First-principles data

[DFT-PBEsol] hexagonal Ag₂Hg (No. 191): DOS near EF (about ±0.2 eV) = 0.327 states/eV per atom
[DFT-PBEsol] monoclinic Ge₅N₈Si (No. 9): average volume per atom = 12.1 Å3/atom
[DFT (LDA)] trigonal CoO₂Zn (No. 156), ε_biax = -3% in the (0001) plane (remark: not the ground state): average volume per atom = 10.7 Å3/atom
[HSE06@PBE] orthorhombic MoO₉W₂ (No. 65), +2% uniaxial deformation along [010]: calculated min. direct gap = 2.549 eV
[PET-OMat-S (machine-learned potential)] tetragonal La₂NiO₆V (No. 123): minimum optical phonon frequency ω_min at the Γ point (imaginary modes negative) = -46.35 cm^-1
[MACE-MPA-0+D3(BJ) (machine-learned potential)] monoclinic AlGaInSb₃ (No. 8), starting from monoclinic Cm structure 2: ΔE referenced to Cm (form 1) = -6.28 meV/atom
[DFT (LDA)] Nb₂SeTe₃, two-dimensional crystal, at the lattice parameters of Hf₂Te₃Se (remark: doubtful): WF = 5.11 eV
[PBE+D3(BJ)] hexagonal STeW (No. 187): average volume per atom = 20.5 Å3/atom